MoAlNaO₄F₂ (P2₁/c) was studied in r2SCAN, where its volume equals 12.9 Å³/atom. CaYAgS3 (R3m) was studied in r2SCAN, where its volume equals 23.4 Å³/atom. Cd(OH)Br (C2/m) was studied in r2SCAN+rVV10, where its volume equals 16.9 Å³/atom. titanium vanadium molybdenum boride (TiVMoB₂) (Pmc2₁) was studied in r2SCAN, where its volume equals 10.9 Å³/atom.